CdMg3O8SiSn (space group R3m) by GGA-PBEsol => Mg4SnSiO8–Cd4SnSiO8 mixing energy (F-43m endmembers as reference) 29.19 meV/atom